Simulation summary

## 4H-carborundum, complex of a beryllium-on-silicon substitution and a fluorine-on-carbon substitution, 4H polytype, charge 0, spin 1/2, on the hexagonal site of Si and the quasi-cubic site of C, about C1 symmetry
PBEsol on HSE06 geometries results
remark: this charge is never the stable one
total beryllium spin population: 0.03 electrons
total carbon spin population: 0.23 electrons
total fluorine spin population: 0.10 electrons
total silicon spin population: 0.64 electrons